First-principles data

Task: estimate the LDA result for a (100) slab of Al2BN3 (space group Cmc2_1, no. 36) (t_film = 4.5 Å).
Answer: electron affinity 3.08 eV

Task: estimate the HSE06@PBE result for iodine at the bromine position in a sheet of Ge2PBr (sublattice concentration 1/8) (remark: doubtful).
Answer: electron affinity 3.92 eV

Q: What does r2SCAN give for a (11-20) slab of yttrium aluminum indium nitride (YAlInN3) (space group P3m1, no. 156) (t_film = 4.8 Å)?
A: The electron affinity is 3.43 eV.

Q: What does LDA give for a 2D form of BiAsSeTe2 (space group R3m, no. 160) (1-layer) (remark: doubtful)?
A: The electron affinity is 4.58 eV.